First-principles data

| formula | symmetry | method | remark | formation energy [eV/atom] |
|---|---|---|---|---|
| GeO4Si | Cmmm, orthorhombic | DFT (LDA) | doubtful: it includes the strain energy of another functional's geometry | -2.66 |
| VTaMoC3 | P3m1 | DFT (PBE) | doubtful: it includes the strain energy of another functional's geometry | -0.33 |
| AuCuSb | P4/nmm, tetragonal | WC | doubtful: it includes the strain energy of another functional's geometry | 0.34 |
| NiCu2 | Fm-3m | DFT (LDA) | - | 0.62 |